Simulation summary

Sc<sub>3</sub>Co<sub>2</sub>Ga (P4/mmm, No. 123), -2.4% [001] uniaxial strain | WC | density of states within about 0.2 eV of the Fermi level 0.496 states/eV per atom | spin polarisation near the Fermi level 28.59 % | largest spin moment on one atom 0.664 μB
Cu<sub>2</sub>ZnSnSeSTe<sub>2</sub> (Cm, No. 8) | r²SCAN+D3(BJ)-ATM | density of states within about 0.2 eV of the Fermi level 0.070 states/eV per atom
Zr2AgAl (Pmmm) | r2SCAN meta-GGA | density of states within about 0.2 eV of the Fermi level 0.809 states/eV per atom | mean Fermi velocity 4.168 10⁵ m/s | resistivity times mean free path, ρλ (mean over directions) 10.01 10⁻¹⁶ Ω m²
MoRu<sub>3</sub>Al<sub>2</sub> (P4/mmm, No. 123) | HSE12s | density of states within about 0.2 eV of the Fermi level 0.372 states/eV per atom | shear modulus (Hill average) 121.3 GPa | Young's modulus (Hill average) 313.9 GPa | elastic constant C11 366.2 GPa | elastic constant C12 203.9 GPa | elastic constant C13 176.1 GPa
Sc<sub>3</sub>S<sub>2</sub> (R-3m, No. 166) | rev-vdW-DF2 | density of states within about 0.2 eV of the Fermi level 0.959 states/eV per atom
MgPt5 (Cmmm), -0.75% uniaxial strain along [100] | BLYP | density of states within about 0.2 eV of the Fermi level 0.832 states/eV per atom
HfCoCuSi<sub>2</sub> (I-4m2, No. 119) | DFT (PBEsol) | density of states within about 0.2 eV of the Fermi level 0.661 states/eV per atom | shear modulus (Hill average) 77.69 GPa | Young's modulus (Hill average) 204.2 GPa | elastic constant C11 244.8 GPa | elastic constant C12 133.7 GPa | elastic constant C13 153.5 GPa
CuAu2Zn (P4mm) | HSE06 hybrid DFT | density of states within about 0.2 eV of the Fermi level 0.225 states/eV per atom | mean Fermi velocity 12.54 10⁵ m/s